Computed values

When Ta₂VO₆ [P4₂/mnm] (+2% biaxial strain in (100), no Poisson relaxation) is calculated with MACE-MPA-0 (machine-learned potential) (remark: not the ground state), the ΔE vs. the undeformed cell is 11.96 meV per atom and the average of the two in-plane principal stresses (tension taken as positive) is 7.676 GPa.

We ran SevenNet-l3i5 (machine-learned potential) on Y₄Zn₃In [R3̄m] (+2% biaxial strain in (112̄0), no Poisson relaxation) and found that its ΔE vs. the undeformed cell is 7.591 meV per atom and its average of the two in-plane principal stresses (tension taken as positive) is 2.409 GPa.